thermal ALD of MoSi2 with MoO2Br2 precursor followed by SiH2I2 co-reactant on MoSi2(10-11) (hexagonal phase, Si termination), doses: 10 Pa for 2 s then 100 Pa for 10 s, with 5 s purges | a mean-field microkinetic model on rev-vdW-DF2 (worse than guessing on published processes) (remark: this model missed its lab check; some by-products' volatility is assumed; saturation is unsure, as dense layers rebuild the surface; no growth of MoSi2, with solid SiO2 favoured; that may be false, as this functional puts deposition too far uphill) | net Mo growth per cycle (100 °C) 0.00 atoms/nm² | net Si growth per cycle (100 °C) 0.013 atoms/nm² | net Mo growth per cycle (200 °C) 0.00 atoms/nm² | net Si growth per cycle (200 °C) 0.00 atoms/nm² | net Mo growth per cycle (400 °C) 0.00 atoms/nm² | net Si growth per cycle (400 °C) 0.00 atoms/nm²